DFT results

At the transition-state theory on RPBE level, W/Al(111) (single adatom) (remark: the same calculation in r2SCAN+rVV10 missed its lab check on barriers; functionals disagree on its spin; the prefactor is assumed, and may be tenfold off; only a scale, as the barrier is under 3 kT) shows an adatom-surface atom exchange rate per path at 100 °C of 4.7e+11 s⁻¹, an adatom-surface atom exchange rate per path at 250 °C of 1.5e+12 s⁻¹ and an adatom-surface atom exchange rate per path at 400 °C of 3e+12 s⁻¹. According to transition-state theory on r2SCAN+rVV10, one Au adatom on strained Cu(110) (εxx = εyy = +1.5%) (remark: not checked against measurements; the prefactor is assumed, and may be tenfold off) has an adatom-surface atom exchange rate per path at 25 °C of 300000 s⁻¹, an adatom-surface atom exchange rate per path at 100 °C of 6.7e+06 s⁻¹, an adatom-surface atom exchange rate per path at 250 °C of 2.3e+08 s⁻¹ and an adatom-surface atom exchange rate per path at 400 °C of 1.6e+09 s⁻¹. At the transition-state theory on r2SCAN+rVV10 level, a single Sb adatom on Ag(100) (remark: this method missed its lab check on barriers; the prefactor is assumed, and may be tenfold off) shows an adatom-surface atom exchange rate per path at 25 °C of 2.1 s⁻¹, an adatom-surface atom exchange rate per path at 100 °C of 560 s⁻¹, an adatom-surface atom exchange rate per path at 250 °C of 320000 s⁻¹ and an adatom-surface atom exchange rate per path at 400 °C of 1.1e+07 s⁻¹. At the transition-state theory on PBEsol with r2SCAN+rVV10's prefactor level, one Pt adatom on strained Au(111) (εxx = εyy = +3%) (remark: not checked against measurements; the prefactor is assumed, and may be tenfold off) shows an adatom-surface atom exchange rate per path at 25 °C of 250 s⁻¹, an adatom-surface atom exchange rate per path at 100 °C of 26000 s⁻¹, an adatom-surface atom exchange rate per path at 250 °C of 5e+06 s⁻¹ and an adatom-surface atom exchange rate per path at 400 °C of 9.2e+07 s⁻¹. At the transition-state theory on RPBE with r2SCAN+rVV10's prefactor level, Ir/Pt(111) (single adatom) (remark: the same calculation in r2SCAN+rVV10 missed its lab check on barriers; the prefactor is assumed, and may be tenfold off) shows an adatom-surface atom exchange rate per path at 25 °C of 0.00050 s⁻¹, an adatom-surface atom exchange rate per path at 100 °C of 0.75 s⁻¹, an adatom-surface atom exchange rate per path at 250 °C of 3100 s⁻¹ and an adatom-surface atom exchange rate per path at 400 °C of 310000 s⁻¹. At the transition-state theory on PBEsol level, a single Ni adatom on two layers of pseudomorphic Ni on Ru(0001) (remark: not checked against measurements; it's partly embedded in the top layer; the added element's arrangement is assumed; the prefactor is assumed, and may be tenfold off; only a scale, as the barrier is under 3 kT) shows an adatom-surface atom exchange rate per path at 250 °C of 1.2e+12 s⁻¹ and an adatom-surface atom exchange rate per path at 400 °C of 2.5e+12 s⁻¹. According to transition-state theory on PBEsol with r2SCAN+rVV10's prefactor, Os/W(100) (single adatom) (remark: the same calculation in r2SCAN+rVV10 missed its lab check on barriers; the prefactor is assumed, and may be tenfold off) has an adatom-surface atom exchange rate per path at 25 °C of 7.8e-17 s⁻¹, an adatom-surface atom exchange rate per path at 100 °C of 4e-11 s⁻¹, an adatom-surface atom exchange rate per path at 250 °C of 0.00013 s⁻¹ and an adatom-surface atom exchange rate per path at 400 °C of 0.52 s⁻¹. According to transition-state theory on r2SCAN+rVV10, a single Co adatom on Ta(110) with Sb in a quarter of its top layer (remark: not checked against measurements; the adatom is metastable, as it's lower once it enters or rearranges the surface; the adatom is partly embedded, or the surface buckles under it; functionals disagree on its spin; the added element's arrangement is assumed; the prefactor is assumed, and may be tenfold off) has an adatom-surface atom exchange rate per path at 25 °C of 2.2e+06 s⁻¹, an adatom-surface atom exchange rate per path at 100 °C of 4.2e+07 s⁻¹, an adatom-surface atom exchange rate per path at 250 °C of 1.2e+09 s⁻¹ and an adatom-surface atom exchange rate per path at 400 °C of 7.4e+09 s⁻¹. At the transition-state theory on r2SCAN+rVV10 level, Hf/Rh(100) (single adatom) (remark: this method missed its lab check on barriers; the program warned about an electronic state; the prefactor is assumed, and may be tenfold off) shows an adatom-surface atom exchange rate per path at 25 °C of 7.8e-13 s⁻¹, an adatom-surface atom exchange rate per path at 100 °C of 6.1e-08 s⁻¹, an adatom-surface atom exchange rate per path at 250 °C of 0.023 s⁻¹ and an adatom-surface atom exchange rate per path at 400 °C of 28 s⁻¹.